{"compound": "alpha-trigermanium tetranitride", "system": "Li_Ge center (site 1 of 2), 1 in 12", "method": "HSE", "calculated largest energy gap near the Fermi level [eV]": 1.626, "calculated electronic gap between occupied and empty levels [eV]": 1.025, "total magnetization of the cell [Bohr magnetons]": 3, "max. atomic spin moment ms [Bohr magnetons]": 0.720}
{"compound": "(001) Ni₂HfSi surface", "space_group": "Pmma, #51", "system": "12.1 Å film", "method": "vdW-DF-cx", "electron work function [eV]": 3.6}
{"compound": "lutetium disilicate", "space_group": "C2/m, #12", "system": "Hf_Lu center, 1 in 6", "method": "PBEsol+SOC", "remark": "doubtful: differences from other cells or methods may come from unequal k-meshes, smearings or other settings", "max. atomic spin moment ms [Bohr magnetons]": 0.485}
{"compound": "TlCuMnSe2", "space_group": "I-4m2", "method": "TM", "remark": "not the ground state", "max. atomic spin moment ms [Bohr magnetons]": 4.158}
{"compound": "ordered InP₀.₅Sb₀.₅", "space_group": "P3m1, #156", "method": "r2SCAN+D3(BJ)", "calculated electronic gap between occupied and empty levels [eV]": 0.000}
{"compound": "(110) W₃Cr surface", "space_group": "Fm3̄m, #225", "system": "4.4 Å film", "method": "GGA-PBEsol", "surface energy γ [J/m2]": 3.3}
{"compound": "Zr2IrZn", "space_group": "P21/m", "method": "GGA-PBEsol", "mean atomic volume [Å³ per atom]": 18}
{"compound": "(100) LiRuO₃ surface", "space_group": "Pnma, #62", "system": "10.3 Å film", "method": "HSE", "average DOS within approximately ±0.2 eV of the Fermi level [states/eV per atom]": 0.337}
{"compound": "YbMgGe", "space_group": "Pnma, #62", "method": "r²SCAN", "unit-cell edge length a [Å]": 7.300, "length of lattice vector b [Å]": 4.364, "c [Å]": 8.397, "theoretical density [g cm⁻³]": 6.704, "mean nearest-neighbour distance [Å]": 2.838, "minimum interatomic distance [Å]": 2.736}
{"compound": "(100) Sr₂MnO₃Cl surface", "space_group": "P4/nmm, #129", "system": "9.6 Å film", "method": "PBEsol+DMFT", "maximum PM-phase persistent d-shell moment [Bohr magnetons]": 3.899, "largest instantaneous d-shell magnetic moment [Bohr magnetons]": 3.987}
{"compound": "(101̄0) ScNiSn surface", "space_group": "P6̄2m, #189", "system": "18.5 Å film", "method": "r2SCAN+rVV10", "electron work function [eV]": 3.8}
{"compound": "Cd₂Hg₅Te₇", "space_group": "I4̄m2, #119", "method": "r²SCAN", "unit-cell edge length a [Å]": 4.658, "c [Å]": 45.76}
{"compound": "RbAuSe", "space_group": "Cmcm", "system": "(100) surface, 13.5 Å film", "method": "HSE", "surface energy γ [J/m2]": 0.2}
{"compound": "Ti5Ru4Pd", "space_group": "P4/mmm", "method": "r²SCAN", "mean atomic volume [Å³ per atom]": 15}
{"compound": "ZrS2", "space_group": "R-3m", "system": "sheet, 2 layers", "method": "rVV10", "effective mass of electrons [mₑ]": 0.50}
{"compound": "MnGe2", "space_group": "I4/mcm", "system": "(101) surface, 13.2 Å film", "method": "HSE", "average DOS within approximately ±0.2 eV of the Fermi level [states/eV per atom]": 0.319, "electron spin polarization in an energy window around EF [%]": -23.82, "max. atomic spin moment ms [Bohr magnetons]": 3.880}
{"compound": "(101̄0) Nb₂RuCo₃ surface", "space_group": "P6₃/mmc, #194", "system": "12.4 Å film", "method": "HSE12", "remark": "doubtful", "electron work function [eV]": 3.9}
{"compound": "Pd₃Ge₄", "space_group": "R3̄m, #166", "method": "MACE-MPA-0 (machine-learned potential)", "bulk modulus B0 [GPa]": 101}
{"compound": "Cu₈In", "space_group": "I4/mmm, #139", "method": "PET-OMat-S (machine-learned potential)", "bulk modulus B0 [GPa]": 126}
{"compound": "cadmium indium oxide", "space_group": "I4₁/amd, #141", "system": "Y_Cd center, 1 in 4", "method": "r²SCAN", "unit-cell edge length a [Å]": 6.538, "c [Å]": 9.260, "average bond length at the dopant site (4 nearest neighbors) [Å]": 2.171, "relative change in volume per atom [%]": 1.644}
{"compound": "(110) Gd₃CuO₆ surface", "space_group": "P1̄, #2", "system": "8.8 Å film", "method": "r²SCAN", "max. atomic spin moment ms [Bohr magnetons]": 6.907}
{"compound": "(110) BaCaZnAs₂ surface", "space_group": "Cmc2₁, #36", "system": "4.2 Å film", "method": "GGA-PBEsol", "calculated minimum direct energy gap [eV]": 1.282}
{"compound": "(112̄0) K₂Na₂HgAs₂ surface", "space_group": "R3̄m, #166", "system": "13.3 Å film", "method": "MS0", "remark": "doubtful: it includes the strain energy of another functional's geometry", "surface energy γ [J/m2]": 0.3}
{"compound": "(112̄0) AgInSn surface", "space_group": "R3m, #160", "system": "6.7 Å film", "method": "GGA-PBEsol", "surface energy γ [J/m2]": 0.4}
{"compound": "(010) Cs₂CaClI₃ surface", "space_group": "Immm, #71", "system": "6.0 Å film", "method": "HSEsol", "calculated electronic band gap [eV]": 5.0}
{"compound": "CaCuPtO4", "space_group": "Imma", "method": "LC-ωPBE", "calculated largest energy gap near the Fermi level [eV]": 8.199, "calculated electronic gap between occupied and empty levels [eV]": 8.199, "max. atomic spin moment ms [Bohr magnetons]": 0.714}
{"compound": "Ce2SeF4", "space_group": "R-3m", "system": "(10-11) surface, 7.0 Å film", "method": "GGA-PBEsol", "max. atomic spin moment ms [Bohr magnetons]": 0.933}
{"compound": "rutile vanadium(IV) oxide", "system": "Pb_V center, 1 in 8", "method": "GGA-PBEsol", "average DOS within approximately ±0.4 eV of the Fermi level [states/eV per atom]": 0.489, "electron spin polarization in an energy window around EF [%]": 53.99, "total magnetization of the cell [Bohr magnetons]": 6.242, "max. atomic spin moment ms [Bohr magnetons]": 0.924}
{"compound": "Pb4Cd3SeTe6", "space_group": "P-1", "system": "Ga substituting for Cd (site 2 of 2), 1 in 6", "method": "r²SCAN", "unit-cell edge length a [Å]": 4.455, "length of lattice vector b [Å]": 7.662, "c [Å]": 13.30, "average bond length at the dopant site (6 nearest neighbors) [Å]": 3.053, "relative change in volume per atom [%]": -0.593}
{"compound": "(101) Ti₅GaSb₂ surface", "space_group": "I4/mcm, #140", "system": "9.2 Å film", "method": "GGA-PBEsol", "average DOS within approximately ±0.2 eV of the Fermi level [states/eV per atom]": 1.196}
{"compound": "K₄Zr₅O₁₂", "space_group": "P3̄m1, #164", "system": "Ba_K center (site 2 of 2), 1 in 8", "method": "WC", "remark": "doubtful: it includes the strain energy of another functional's geometry", "energy of substitution [eV]": -0.7}
{"compound": "NbMoS₂Se₂", "space_group": "P1̄, #2", "system": "Se_S⁰ center (next to 2 Mo and 1 Nb), 24-atom cell, from the pure elements", "method": "r²SCAN", "remark": "doubtful: it includes the strain energy of another functional's geometry", "E_f [eV]": 0.4}